| formula | symmetry | method | mean atomic volume [Å³/atom] |
|---|---|---|---|
| Pt5Au | Cmmm | SevenNet-l3i5 (machine-learned potential) | 16 |
| scheelite-type lanthanum arsenate | - | r2SCANh | 13 |